DFT results

With r²SCAN+rVV10, we obtain for ordered Sn0.5Ge0.5O2 (space group #141) a computed least direct gap of 2.18 eV. Calculations on KFe2HSe4O12 (space group #3) with r²SCAN+U yield a computed least direct gap of 2.48 eV.